Simulation summary

CoAl6Ge2 in P-6, -3% uniaxial strain along [11-20] by DFT (LDA) -> density of states within about 0.2 eV of the Fermi level 0.344 states/eV per atom
LaYZn₂Ga₂ in P3̄m1 by DFT (r2SCAN) -> density of states within about 0.2 eV of the Fermi level 0.442 states/eV per atom
Co₄ZnSi₃ in R3, (0001) in-plane biaxial strain of -2.4%, no out-of-plane cell relaxation by DFT-PBEsol -> density of states within about 0.2 eV of the Fermi level 0.755 states/eV per atom, spin polarisation near the Fermi level -6.80 %, largest spin moment on one atom 0.276 μB, energy relative to the unstrained cell 21.83 meV/atom, mean in-plane stress, positive in tension -13.64 GPa
Mg₂RuAl in P6₃/mmc by hybrid DFT (HSE06) -> density of states within about 0.2 eV of the Fermi level 0.327 states/eV per atom
IrRu₄Ni₃ in P2/m by DFT (r2SCAN) -> density of states within about 0.2 eV of the Fermi level 1.203 states/eV per atom, shear modulus (Hill average) 154.2 GPa, Young's modulus (Hill average) 393.6 GPa, Poisson's ratio (Hill average) 0.277, longitudinal speed of sound in a polycrystal 6.276 km/s, transverse speed of sound in a polycrystal 3.487 km/s
Hf2Si in I4/mcm, +1.5% uniaxial strain along [100] by SCAN -> density of states within about 0.2 eV of the Fermi level 0.390 states/eV per atom
RuCu4Au4 in I4/mmm by DFT-PBEsol -> density of states within about 0.2 eV of the Fermi level 0.790 states/eV per atom, spin polarisation near the Fermi level -19.39 %, largest spin moment on one atom 0.490 μB
Pb₃BiO₆ in R3̄ by DFT-PBEsol -> density of states within about 0.2 eV of the Fermi level 0.125 states/eV per atom
Mn₃Ge in Pm3̄m, -1.5% uniaxial deformation along [001] by DFT (LDA) -> density of states within about 0.2 eV of the Fermi level 1.183 states/eV per atom, mean Fermi velocity 1.867 10⁵ m/s, spin polarisation near the Fermi level 65.62 %, largest spin moment on one atom 1.562 μB; vs experiment: unstrained Mn3Ge (hexagonal, P63/mmc): ordered moment = 2 μB (for Mn, neutron diffraction)
Nb2Si2CGe3 in Cmm2, on the lattice of Pb2Si2CGe3 by DFT (LDA) -> density of states within about 0.2 eV of the Fermi level 0.906 states/eV per atom
Pt₃Ag₅ in R3̄m by rMS-RPBEl (remark: doubtful) -> density of states within about 0.2 eV of the Fermi level 0.386 states/eV per atom
PdS in P6₃/mmc by DFT (r2SCAN) -> density of states within about 0.2 eV of the Fermi level 0.496 states/eV per atom